Calculated properties

RhPd3 (Pmmn) | GGA-PBEsol (remark: doubtful) | magnetic moment per atom: 0.5 Bohr magnetons per atom
C15 Mn2Zr (No. 227) | GGA-PBEsol (remark: doubtful) | magnetic moment per atom: 0.5 Bohr magnetons per atom
Sc2CrAuC (Cmmm), spins parallel | DFT-LDA | magnetic moment per atom: 0.3 Bohr magnetons per atom
Fe7Ni2 (No. 162) | PBEsol+SOC | magnetic moment per atom: 2.2 Bohr magnetons per atom